Calculated properties

H-phase Ti$_{2}$AlN, $\mathrm{He_{i}}$ defect
functional: r²SCAN
single-atom helium binding energy in the host: -3.36 eV
lattice volume expansion due to a single helium interstitial: 4.7 Å^3
net spin moment change of the simulation cell after inserting one helium atom: 0.00 μ_B

Dy2O2(CN2) (space group P-3m1)
functional: r²SCAN+rVV10
volume per atom: 13.7 A^3/atom

ZnAl$_{2}$Se$_{2}$S$_{2}$ (space group C2)
functional: QSGW
minimum vertical gap E$_{g}$,dir in qsGW: 4.85 eV

La$_{3}$Re$_{2}$O$_{10}$ (space group C2/m)
functional: r²SCAN
net magnetic moment μ: 0.00 μ_B/atom